{"compound": "Zn2Cd2PSe2I", "space_group": "Pc", "method": "r2SCAN+rVV10", "shear modulus [GPa]": 18, "Young's modulus [GPa]": 47}
{"compound": "Hf2Al2Ca3SiO12 (110) surface", "space_group": "I4_1/acd", "method": "r2SCAN", "remark": "may be polar", "surface energy [J/m2]": 1.99}
{"compound": "MgZn3S4", "space_group": "P-43m", "system": "(210) surface", "method": "r2SCAN+rVV10", "surface energy [J/m2]": 0.89}
{"compound": "TiHf2MgN4", "space_group": "P-3m1", "method": "r2SCAN", "density [g/cm³]": 9.39, "energy above competing phases [meV/atom]": 25, "cohesive energy [eV/atom]": 6.58, "states at Fermi level [per eV per atom]": 0.20}
{"compound": "NbTi4N5", "space_group": "P6_3/mmc", "system": "H_{i}", "method": "r2SCAN", "change of the cell's net moment with one H atom added [μB]": 0.00}
{"compound": "Al6Ni9Si10", "space_group": "R3m", "method": "r2SCAN", "shear modulus [GPa]": 88, "Young's modulus [GPa]": 224}
{"compound": "MoGaTe3", "space_group": "P3", "method": "r2SCAN+D4", "net moment [μB/atom]": 0.00}
{"compound": "Ru8Tl8O27", "space_group": "P-4m2", "method": "r2SCAN", "volume [Å³/atom]": 12.5}
{"compound": "wurtz-stannite CdCu2SiSe4", "method": "r2SCAN", "calculated band gap [eV]": 0.80}
{"compound": "Ba3Si2Se2", "space_group": "P2_1/m", "method": "r2SCAN", "energy of formation [eV/atom]": -1.51}
{"compound": "Pd6Mn2B (111) surface", "space_group": "Fm-3m", "method": "r2SCAN", "work function [eV]": 4.79}
{"compound": "AlScO3", "space_group": "R3c", "method": "HSEsol", "energy of formation [eV/atom]": -3.50}
{"compound": "Al4LiFrSb2Te4", "space_group": "C2", "method": "r2SCAN+D4", "bulk modulus [GPa]": 27}
{"compound": "KNa3Ba2O4", "space_group": "P21/m", "method": "r2SCAN+rVV10", "net moment [μB/atom]": 0.00}
{"compound": "GaYCaGeTe2 (0001) surface", "space_group": "R-3m", "method": "r2SCAN+rVV10", "work function [eV]": 5.93}
{"compound": "Ac9Sb4As2N3", "space_group": "Pnma", "method": "r2SCAN+rVV10", "calculated band gap [eV]": 0.54}